Calculations on a Ge atom (bonded to 1 O at 1.84 Å and 3 Ge at 2.49 to 2.55 Å; 0.0 Å from the defect's centre; 0.3 Å into the Ge from the interface) at a Ge dangling bond (backed by three Ge) (charge +1; 0.3 Å into the Ge from the interface) in a stack of Al$_{2}$O$_{3}$-on-germanium system with (001) substrate orientation with HSE06 (remark: one small model of the interface; includes a wider rearrangement of the stack) yield an intrinsic-atomic-orbital (IAO) charge of Ge (ground state) of 0.55 e.